DFT results

tetragonal manganese disilicide (I4/mmm, tetragonal) by PBEsol => density of states within about 0.2 eV of the Fermi energy 0.306 states/eV per atom, Fermi velocity averaged over the Fermi surface 4.050 10⁵ m/s, spin polarization P close to the Fermi level 62.43 %, Voigt–Reuss–Hill shear modulus 128.5 GPa, modulus of elasticity (Hill average) 318.3 GPa, c11 282.6 GPa
Heusler Co2MnGa (Fm-3m, cubic), point defect Ti_Co, 1 in 16 by PBEsol => density of states within about 0.4 eV of the Fermi energy 0.691 states/eV per atom, spin polarization P close to the Fermi level 42.36 %, net spin magnetisation per cell 33.23 μB, highest spin magnetic moment among all atomic sites 2.683 μB
MoSi2-type Au2Al, point defect As_Al, 1 in 9 by rev-vdW-DF2 (remark: doubtful: it includes the strain energy of another functional's geometry) => ΔE_sub 1.7 eV
monoclinic Ta2RuSi2 (C2/m, monoclinic), (1 0 0)-oriented surface, 8.6 Å film by LDA => workfunction 4.6 eV
tetragonal Rb4OBr2 (I4/mmm, tetragonal), (0 0 1)-oriented surface, 8.5 Å film by HSE06 => surface energy per unit area 0.1 J/m^2
tetragonal La2AgCu (P4/mmm, tetragonal), (1 1 0)-oriented surface, 5.2 Å film by HSE06 => calculated VBM–CBM gap 0.0 eV
tetragonal Cs4TlCl5 (I4, tetragonal) by HSE06 => unit-cell edge length a 10.95 angstrom, c 7.005 angstrom
tetragonal Sc5SiTe4 (I4/m, tetragonal), (1 0 0)-oriented surface, 4.5 Å film by HSE06 (remark: doubtful: it includes the strain energy of another functional's geometry) => surface energy per unit area 0.8 J/m^2
monoclinic Ti4Nb2CN5 (C2/m, monoclinic), point defect O_N (site 3 of 3), 1 in 15 by TM => density of states within about 0.4 eV of the Fermi energy 0.406 states/eV per atom
trigonal Pb2Sn4S3Se3 (P-3m1, trigonal), point defect Te_Se (next to 6 Sn), 1 in 9 by HSE06 (remark: doubtful: the run may have ended in a false, metastable or unconverged electronic or spin state) => calculated gap between the highest occupied and lowest unoccupied levels 0.156 eV
rhombohedral BaCaBiBr (R-3m, rhombohedral), (10-11)-oriented surface, 4.5 Å film by HISS => valence band maximum below the vacuum level 4.7 eV
NiGaO3, (001)-oriented slab, about 9 Å thick ({0001} on the underlying hexagonal axes), with Al for the outermost Ga by HSE06 => calculated VBM–CBM gap 2.0 eV
tetragonal La2MnRh4Ge3 (P-4m2, tetragonal) by r2SCAN (remark: not the ground state) => unit-cell edge length a 4.212 angstrom, c 10.50 angstrom
ZnGeSbAs (I212121) by PBEsol => ΔE_f 0.0 eV per atom
orthorhombic Y6Ru5Ag (Immm, orthorhombic) by HSE06 => calculated VBM–CBM gap 0.0 eV
RbMnI3 (P63/mmc), Al substituting for Mn, 1 in 6 by r2SCAN => unit-cell edge length a 8.191 angstrom, c 6.928 angstrom, average distance from the dopant site to its 6 nearest neighbors 2.934 angstrom, relative variation of the volume per atom 0.708 %
trigonal HfSn4S6Se4 (P3m1, trigonal), point defect v_Se⁰ (site 3 of 4), 45-atom cell by HISS+SOC => calculated largest E_g near the Fermi energy 1.166 eV, calculated gap between the highest occupied and lowest unoccupied levels 1.166 eV
trigonal HfSn4Se10 (P-3m1, trigonal) by rVV10 => c13 17.57 GPa, c33 34.40 GPa, c44 8.67 GPa, ν (Hill average) 0.279
monoclinic Sn5S8Se2 (C2/m, monoclinic) by r2SCAN+D3(BJ) => ΔE_f -0.6 eV per atom
A15 Mo3Sn (Pm-3n, cubic), point defect In_Sn, 1 in 8 by LDA (VWN) => density of states within about 0.4 eV of the Fermi energy 0.587 states/eV per atom
Y4GaScN6 (C2/m) by PBEsol (remark: doubtful: the cell and its end members may not have kept one structure) => energy relative to the composition-weighted average of Y5ScN6 and Ga5ScN6 in their C2/m forms 81.23 meV/atom
GdCuOSe (P4/nmm), (100) surface, 3.9 Å film by r2SCAN (remark: doubtful: it includes the strain energy of another functional's geometry) => surface energy per unit area 0.8 J/m^2
orthorhombic Sc3MnC3 (Cmcm, orthorhombic), (0 0 1)-oriented surface, 11.7 Å film by PBEsol => workfunction 3.7 eV
trigonal ZrTi3C2S2 (P3m1, trigonal), (11-20)-oriented surface, 6.5 Å film by LDA (remark: doubtful: it includes the strain energy of another functional's geometry) => surface energy per unit area 2.7 J/m^2